SiC [P6$_{3}$mc, no. 186], Ga substituting for Si at the C-core basal-plane 90° Shockley partial, 4H polytype, Burgers vector 1/3⟨1-100⟩, line along ⟨11-20⟩, glide plane (0001), core structure: glide set, with the single-period reconstruction, one defect per 12.3 Å of line | HSE06 on r2SCAN geometries (remark: the same calculation in r2SCAN missed its lab check in Si) | binding energy to the dislocation (positive if they attract, charge -1): 0.50 eV | binding energy to the dislocation (positive if they attract, charge 0): 1.07 eV
GaAs [F-43m, no. 216], substitutional N on the As site at the Ga core of the Lomer edge dislocation, Burgers vector 1/2⟨110⟩, line along ⟨110⟩, glide plane (001), core structure: 5/7 ring, one defect per 16.0 Å of line | HSE06 on r2SCAN geometries (remark: the same calculation in r2SCAN missed its lab check in Si; the crystal between the cell's cores is strongly sheared) | binding energy to the dislocation (positive if they attract, Fermi level 0.28 eV above the valence band): 1.17 eV | binding energy to the dislocation (positive if they attract, Fermi level 0.69 eV above the valence band): 1.16 eV